DFT results

crystal	space group	case	method	remark	result	expt.
SnGe7Si4	P3m1	antimony substitutional on silicon (site 4 of 4), substitution level 1/12	GGA-PBEsol	-	theoretical occupied-unoccupied gap 0.000 eV	-
cubic Mg2Ge	-	(311) face, 5.8-Å-thick slab	PET-OMat-S (machine-learned potential)	-	E_surf 1.01 J m-2	-
TiSnTe4	P3m1	indium substitutional on tin, substitution level 1/4	rev-vdW-DF2	doubtful: it includes the strain energy of another functional's geometry	substitution energy E_sub -0.24 eV	-
PdNiGeSi	P2_1/m	(010) face, 6.9-Å-thick slab	r2SCAN+rVV10	-	E_surf 1.76 J m-2	-
ordered Hf0.5Zr0.5S2	P2_1/m	2D form, 2-layer stack	HSE06@PBE	-	theoretical smallest valence-to-conduction band gap at the same k-point 2.025 eV	-
Pb2ZrTiO6	P4mm	neutral O vacancy (next to 1 Ti), 30-atom cell	HSE	-	theoretical maximum gap around the Fermi energy 1.754 eV; theoretical occupied-unoccupied gap 1.343 eV	-
C	Fd-3m	(110) surface, 8.8 Å film, hydrogen-capped	r2SCAN+D3(BJ)-ATM	-	ionization potential (IP) 3.12 eV	-
BN	P-6m2	-	GGA-PBE	doubtful: it includes the strain energy of another functional's geometry	formation enthalpy -1.27 eV atom⁻¹	BN (phase not stated): formation enthalpy -252 kJ/mol (298 K)
rock-salt MgO	-	(110) face, 4.5-Å-thick slab	PBE+D3(BJ)	-	ionization potential (IP) 4.52 eV	MgO (Fm-3m): ionisation energy 6.7 eV (MIES)
Ti6Ni7Ga16	Fm-3m	neutral nickel interstitial, 29-atom simulation cell	GGA-PBEsol	-	D(E) averaged from about 0.4 eV below to about 0.4 eV above EF 0.458 states/eV per atom	-
Co3NiSi8	Pmmm	platinum substitutional on cobalt (site 2 of 2), substitution level 1/6	GGA-PBE	doubtful: it includes the strain energy of another functional's geometry	substitution energy E_sub 0.03 eV	-
K4ZnAsP	R3m	-	r2SCAN+D3(BJ)	-	theoretical band gap 1.22 eV	-
ZnGe2O5	Cmcm	-	GGA-PBE	-	electron effective mass m* 0.22 m0	-
Li2H2SeO5	P2_1	nitrogen substitutional on oxygen (site 3 of 5), N doping level: 10%	GGA-PBEsol	-	lattice parameter a 5.605 Å; cell length b 4.996 Å; length of lattice vector c 8.571 Å; ⟨dNN⟩ at the dopant site 1.738 Å; per-atom volume change ΔV/V0 2.022 %	-
ordered Mo0.5W0.5FeGa2Ge2	I-42m	-	LDA (VWN)	-	net magnetic moment μ 0.34 μ_B/atom	-
Hf3S5Te	-	sheet	r2SCAN+rVV10	-	ionization potential (IP) 5.33 eV	-